Task: estimate the r2SCAN on HSE06 geometries result for a Cd dopant on a Ga site complexed with a N vacancy defect in hexagonal GaN (charge +1, spin 1/2, about Cs symmetry, nucleus: Ga with 3 N at 1.89 Å, 3.24 Å from the atom with the most spin) (remark: this charge is never the stable one; the isotropic part lacks core polarization; in a test radical the isotropic part was over 25% off the all-electron value).
Answer: isotropic hyperfine parameter a(⁶⁹Ga) -21.1 MHz and dipolar hyperfine coupling T(⁶⁹Ga) (A∥ = A_iso + 2T) 19.3 MHz

Task: estimate the HSE06 result for a Fe dopant on a Ga site complexed with an In dopant on a Ga site in monoclinic Ga2O3 (charge 0, spin 5/2, on the Ga site with 6 O at a mean 2.00 Å and the Ga site with 6 O at a mean 2.00 Å, about C1 symmetry, nucleus: Ga with 4 O at 1.82 to 1.85 Å, 3.35 Å from the atom with the most spin) (remark: the isotropic part lacks core polarization).
Answer: isotropic hyperfine parameter a(⁶⁹Ga) 7.16 MHz and dipolar hyperfine coupling T(⁶⁹Ga) (A∥ = A_iso + 2T) 0.89 MHz

Q: What does PBEsol on HSE06 geometries give for a Te dopant on a P site complexed with an interstitial H atom in 3C-GaP (charge +1, spin 1/2, about Cs symmetry, nucleus: Ga with 4 P at 2.34 to 2.38 Å and 1 H at 2.56 Å, 3.92 Å from the atom with the most spin, mean of 2 alike) (remark: this charge is never the stable one; the isotropic part lacks core polarization)?
A: The isotropic hyperfine parameter a(⁶⁹Ga) is 227 MHz and the dipolar hyperfine coupling T(⁶⁹Ga) (A∥ = A_iso + 2T) is 7.35 MHz.